Simulation summary

Calculations on Ag1 Fr2 Nb1 S4 (Fddd, No. 70) with r²SCAN+rVV10 yield an energy above the convex hull of 0.0 meV atom⁻¹, a density of 4.87 g/cm³ and a heat of formation with spin-orbit effects included of -1.201 eV atom⁻¹.
With r²SCAN + spin-orbit coupling, we obtain for Cr1 I2 O10 Th1 (P2_12_12_1, No. 19) a hole-band spin splitting of 1 meV and a spin splitting Δ_CB of 0.00 meV.